Computed values

Calculations on the reaction O-AlMeCl* + H2O → O-AlCl(OH)* + CH4 (co-reactant's ligand exchange; following O-H* + AlMe2Cl → O-AlMeCl* + CH4; the grafted Al is bonded to one O and one OH of the surface) on amorphous InGaZnO4 with 6.9 OH per nm² (1.16 nm² cell) with rev-vdW-DF2//r2SCAN+rVV10 (remark: not checked against measurements; one patch of a glass that a learned potential made) yield an adsorption energy before reaction, E(adsorbed) − E(separated) of -0.78 eV.